First-principles data

Within DFT (PBEsol), HfNb2Ni6Ga3 in Immm is found to have a mean density of states in a window of roughly ±0.4 eV centred on E_F of 0.673 states/eV per atom and a highest Γ-point phonon frequency of the simulation cell of 230.9 1/cm.
C3 Si2 W1 in P6_3mc was studied in DFT-LDA, where its mean density of states in a window of roughly ±0.4 eV centred on E_F equals 0.278 states/eV per atom.
Within DFT (PBEsol), ordered Ba0.5Sr0.5Au2AgZn2 in C2/m (under 1.5 GPa) is found to have a mean density of states in a window of roughly ±0.4 eV centred on E_F of 0.356 states/eV per atom.
Within hybrid DFT (HSE06), ordered NbRhSb0.25As0.75 in P-43m is found to have a mean density of states in a window of roughly ±0.4 eV centred on E_F of 0.735 states/eV per atom.
Br2 O2 Sc1 V1 in Pmm2 was studied in rVV10, where its mean density of states in a window of roughly ±0.4 eV centred on E_F equals 0.394 states/eV per atom, its spin polarisation in the vicinity of the Fermi level equals 99.99 %, its highest Γ-point phonon frequency of the simulation cell equals 655.5 1/cm, its largest local magnetic moment (spin contribution) equals 1.633 μB and its excess enthalpy over a mechanical mixture of Pmmn ScOBr and Pmmn VOBr equals 18.49 meV per atom.
Within vdW-DF2, As6 Bi2 Sn3 in R3m is found to have a mean density of states in a window of roughly ±0.4 eV centred on E_F of 0.318 states/eV per atom.
Within DFT-LDA, Al1 Ga2 Ni3 in P4/mmm is found to have a mean density of states in a window of roughly ±0.4 eV centred on E_F of 0.460 states/eV per atom.
Within DFT (r2SCAN), TaRuFeZn in Imm2 is found to have a mean density of states in a window of roughly ±0.4 eV centred on E_F of 0.786 states/eV per atom, a spin polarisation in the vicinity of the Fermi level of -71.29 % and a largest local magnetic moment (spin contribution) of 1.548 μB.
Au1 Y3 Zn2 in P-3m1 was studied in DFT (PBEsol), where its mean density of states in a window of roughly ±0.4 eV centred on E_F equals 0.822 states/eV per atom, its G_H equals 32.71 GPa, its modulus of elasticity (Hill average) equals 85.88 GPa, its elastic stiffness constant C11 equals 126.5 GPa, its elastic stiffness constant C12 equals 55.30 GPa and its elastic stiffness constant C13 equals 49.65 GPa.
Cu3 Ni4 Pd1 in R-3m was studied in DFT (PBEsol), where its mean density of states in a window of roughly ±0.4 eV centred on E_F equals 1.255 states/eV per atom, its spin polarisation in the vicinity of the Fermi level equals -36.83 %, its G_H equals 79.29 GPa, its modulus of elasticity (Hill average) equals 210.2 GPa, its elastic stiffness constant C11 equals 339.4 GPa and its elastic stiffness constant C12 equals 146.9 GPa.
Y2 Zn3 Zr1 in C2/m was studied in DFT (PBEsol), where its mean density of states in a window of roughly ±0.4 eV centred on E_F equals 0.915 states/eV per atom.
Bi1 Ga1 S2 in P2/c was studied in DFT (r2SCAN), where its mean density of states in a window of roughly ±0.4 eV centred on E_F equals 0.110 states/eV per atom.
Within HSE03, Bi3 Hf4 Sb3 Sn2 in Fmm2 is found to have a mean density of states in a window of roughly ±0.4 eV centred on E_F of 0.325 states/eV per atom and an excess enthalpy over a mechanical mixture of P-4m2 Hf2SnSb3 and P-4m2 Hf2SnBi3 of 28.43 meV per atom.
Within hybrid DFT (HSE06), Co2 La1 Si2 in Fmmm is found to have a mean density of states in a window of roughly ±0.4 eV centred on E_F of 0.294 states/eV per atom and a highest Γ-point phonon frequency of the simulation cell of 393.3 1/cm.
Within hybrid DFT (HSE06), Mg3Y6Cu2Ni in Cmmm (-1% biaxial strain in the (010) plane) is found to have a mean density of states in a window of roughly ±0.4 eV centred on E_F of 0.561 states/eV per atom.
Ge1 Hf1 in P2_1/m was studied in DFT-LDA, where its mean density of states in a window of roughly ±0.4 eV centred on E_F equals 0.362 states/eV per atom.
ordered Ta5Mo0.5W0.5 in C2/m ((001) plane strained biaxially by +1.5%) was studied in DFT-LDA, where its mean density of states in a window of roughly ±0.4 eV centred on E_F equals 1.157 states/eV per atom.
Ag in Fm-3m was studied in DFT-LDA, where its mean density of states in a window of roughly ±0.4 eV centred on E_F equals 0.269 states/eV per atom.
N3 Ti2 Zr1 in P4/nmm was studied in WC, where its mean density of states in a window of roughly ±0.4 eV centred on E_F equals 0.402 states/eV per atom.
Within HISS, C2 Ge1 Ta2 Zr5 in I4/mmm is found to have a mean density of states in a window of roughly ±0.4 eV centred on E_F of 0.505 states/eV per atom.
Within DFT (r2SCAN), Nb1 Pd2 Zn1 in Fmmm (with the lattice vectors of VPd2Zn) is found to have a mean density of states in a window of roughly ±0.4 eV centred on E_F of 0.771 states/eV per atom and a highest Γ-point phonon frequency of the simulation cell of 257.3 1/cm.
Within DFT (r2SCAN), ordered Mo0.5W2.5Pt in C2/m is found to have a mean density of states in a window of roughly ±0.4 eV centred on E_F of 0.712 states/eV per atom, a highest Γ-point phonon frequency of the simulation cell of 241.2 1/cm and an excess enthalpy over a mechanical mixture of P2/m Mo3Pt and P2/m W3Pt of 5.206 meV per atom.
Within DFT (r2SCAN), Al4 Ni1 Sc3 in Im-3m is found to have a mean density of states in a window of roughly ±0.4 eV centred on E_F of 0.626 states/eV per atom.
Within DFT (r2SCAN), Ti6Nb3NiPd2 in Cmmm is found to have a mean density of states in a window of roughly ±0.4 eV centred on E_F of 0.992 states/eV per atom, a highest Γ-point phonon frequency of the simulation cell of 264.5 1/cm and an excess enthalpy over a mechanical mixture of P4/mmm Ti2NbPd and P4/mmm Ti2NbNi of 9.551 meV per atom.
ordered Al0.25In0.5Ga0.25P0.25Sb0.75 in Pm was studied in DFT (r2SCAN), where its mean density of states in a window of roughly ±0.4 eV centred on E_F equals 0.086 states/eV per atom, its highest Γ-point phonon frequency of the simulation cell equals 344.1 1/cm and its excess enthalpy over a mechanical mixture of Amm2 In3GaPSb3 and Amm2 Al3GaPSb3 equals 17.17 meV per atom.
Within DFT (PBEsol), Ag1 C4 N4 Pd1 in Cmcm is found to have a mean density of states in a window of roughly ±0.4 eV centred on E_F of 0.287 states/eV per atom.
Within hybrid DFT (HSE06), Al1 Si2 Y2 in C2/m is found to have a mean density of states in a window of roughly ±0.4 eV centred on E_F of 0.355 states/eV per atom.
HfIr in Cmmm was studied in r2SCAN+SOC, where its mean density of states in a window of roughly ±0.4 eV centred on E_F equals 0.520 states/eV per atom.
ordered La3N2Se0.5S0.5 in C2/m was studied in hybrid DFT (HSE06), where its mean density of states in a window of roughly ±0.4 eV centred on E_F equals 0.194 states/eV per atom and its excess enthalpy over a mechanical mixture of P-3m1 La3N2S and P-3m1 La3N2Se equals 3.768 meV per atom.
Fe1 Mn1 Ni4 Pt3 in Imm2 was studied in BEEF-vdW, where its mean density of states in a window of roughly ±0.4 eV centred on E_F equals 1.087 states/eV per atom, its spin polarisation in the vicinity of the Fermi level equals -10.01 % and its largest local magnetic moment (spin contribution) equals 3.347 μB.
Al2 Co1 Ni5 in I4/mmm was studied in optB88-vdW, where its mean density of states in a window of roughly ±0.4 eV centred on E_F equals 1.049 states/eV per atom, its spin polarisation in the vicinity of the Fermi level equals -42.40 % and its largest local magnetic moment (spin contribution) equals 1.145 μB.
Within DFT (PBEsol), Pb4Hg2Se5Te in P-3m1 is found to have a mean density of states in a window of roughly ±0.4 eV centred on E_F of 0.211 states/eV per atom, a G_H of 18.65 GPa, a modulus of elasticity (Hill average) of 50.44 GPa, an elastic stiffness constant C11 of 80.89 GPa, an elastic stiffness constant C12 of 46.06 GPa and an elastic stiffness constant C13 of 45.28 GPa.